Compound  Space group  Theory  Result
CaH$_{9}$KRe  Pnma, orthorhombic  r2SCAN  imaginary part of the interband dielectric function at 0.5 eV 2.8; imaginary part of the interband dielectric function at 0.75 eV 6.3; imaginary part of the interband dielectric function at 1 eV 4.4; imaginary part of the interband dielectric function at 1.25 eV 2.0; imaginary part of the interband dielectric function at 1.5 eV 2.3; imaginary part of the interband dielectric function at 2 eV 4.7
SrGeO3  P21/c  r2SCAN  4s-projected electron count per Ge site in the occupied bands 0.6; occupied Ge 4s band centre relative to the VBM -6.37 eV; 4p-projected electron count per Ge site in the occupied bands 1.0; occupied Ge 4p band centre relative to the VBM -3.27 eV; 2p-projected electron count per O site in the occupied bands 5.1; occupied O 2p band centre relative to the VBM -1.68 eV
B$_{2}$CoRuY  I$\bar{4}$m2, tetragonal  r2SCAN  magnitude of the B quadrupole coupling constant 1.27 MHz; highest nuclear quadrupole resonance frequency of boron 0.650 MHz
C3H5BrN2O  P21/c  r²SCAN+rVV10  distance to the convex hull 344 meV per atom; E$_{coh}$ per atom 4.25 eV/atom; density 2.09 g/cm³
Au$_{2}$Ba$_{5}$N$_{2}$  C2/m, monoclinic  r²SCAN+rVV10  average volume of barium atoms by Bader partitioning 35.6 Å³; average volume of gold atoms by Bader partitioning 38.9 Å³; average volume of nitrogen atoms by Bader partitioning 23.1 Å³
CoPd$_{2}$  Immm, orthorhombic  r2SCAN  abs. cross section per particle volume (small sphere in water, 400–700 nm) 14 μm²/μm³; abs. cross section per particle volume (small sphere in water, 700–1350 nm) 3.8 μm²/μm³
CNbTa  Pnma, orthorhombic  r2SCAN  spectral reflectance R(λ) at 450 nm 50 %; spectral reflectance R(λ) at 550 nm 52 %; spectral reflectance R(λ) at 633 nm 53 %; spectral reflectance R(λ) at 650 nm 54 %
MgScZnZr  P4mm, tetragonal  r2SCAN  net spin moment 0.12 μ_B/atom
Ge$_{3}$La$_{2}$Pd  Fmmm, orthorhombic  r2SCAN  spectral reflectance R(λ) at 450 nm 45 %; spectral reflectance R(λ) at 550 nm 47 %; spectral reflectance R(λ) at 633 nm 48 %; spectral reflectance R(λ) at 650 nm 48 %
Ag$_{5}$SnZn$_{4}$  P4/mmm, tetragonal  r2SCAN  plasma frequency ω$_{p}$ 7.55 eV; square root of the mean-square Fermi velocity 12.0 ×10⁵ m/s; product of electrical resistivity ρ and carrier mean free path λ 10.8 ×10⁻¹⁶ Ω m²; lowest Drude plasma frequency 6.77 eV; ω$_{p}$,max 7.91 eV; ρ × λ (best axis) 9.79 ×10⁻¹⁶ Ω m²
Cs$_{2}$Pd$_{3}$S$_{6}$U  Fmmm, orthorhombic  r²SCAN+rVV10  occupied U 5f band centre relative to the VBM -0.92 eV; 3p-projected electron count per S site in the occupied bands 4.6; occupied S 3p band centre relative to the VBM -3.31 eV
Ho$_{2}$InPd$_{2}$  P4/mbm, tetragonal  r2SCAN  abs. cross section per particle volume (small sphere in water, 400–700 nm) 20 μm²/μm³; abs. cross section per particle volume (small sphere in water, 700–1350 nm) 6.1 μm²/μm³
AsNiO$_{6}$Zn$_{2}$  C2/c, monoclinic  r²SCAN+U  electron density-of-states effective mass 5.4 mₑ; N$_{C}$ (300 K) 3.1e+20 per cm³; energy of the next same-spin conduction band above the lowest conduction band 0.00 eV; hole effective mass 8.3 mₑ; valence band DOS mass 9.5 mₑ; effective DOS N$_{v}$ (T = 300 K) 7.4e+20 per cm³
AgB$_{2}$F$_{8}$In  P$\bar{3}$, trigonal  HSE06  calculated min. direct gap 5.67 eV; calculated E$_{g}$ (with SOC) 4.99 eV; calculated direct band gap with SOC 5.57 eV
Br$_{8}$Ga$_{2}$Pb  C2/m, monoclinic  r²SCAN+rVV10  density 4.37 g/cm³
GaNTi$_{6}$  R$\bar{3}$, rhombohedral  r2SCAN  volume per atom 15.2 Å3/atom
Ga$_{4}$PdRh$_{3}$  Pmmm, orthorhombic  r2SCAN  shortest Rh–Ga distance 2.58 Å; shortest Pd–Ga distance 2.62 Å
Ce$_{4}$O$_{11}$Y$_{2}$  P$\bar{4}$m2, tetragonal  r2SCAN  formation enthalpy -3.70 eV/atom
FeNbTi$_{4}$  C2/m, monoclinic  r2SCAN  ⟨μ$_{spin}$(Fe)⟩ including induced moments 0.71 μ_B
Ta2VAu2  I4/mmm  r2SCAN  magnitude of the V quadrupole coupling constant 3.81 MHz; highest nuclear quadrupole resonance frequency of vanadium 0.817 MHz
Fe$_{5}$Ir$_{2}$Ni$_{5}$  C2/m, monoclinic  r²SCAN + SOC  magnetocrystalline anisotropy constant 8.21 MJ/m³; magnetic anisotropy energy (MAE) 0.73 meV per magnetic atom; magnetocrystalline anisotropy field μ₀H_A 13 T; dimensionless magnetic hardness (κ) 1.98; theoretical maximum energy product 524 kJ/m³; magnetization due to electron spin 1.62 T
C$_{10}$H$_{10}$Cl$_{2}$N$_{2}$O$_{8}$  P2$_{1}$/c, monoclinic  r²SCAN+rVV10  m$_{h}$* (∥ a) 3.0 mₑ
MgCo2Ge2  I4/mmm  r2SCAN  volume per atom 14.7 Å3/atom
Cl$_{6}$CuMoRb  C2, monoclinic  HSE06  magnitude of the largest Mo magnetic moment within atomic spheres 2.05 μ_B; magnitude of the largest Cu magnetic moment within atomic spheres 0.66 μ_B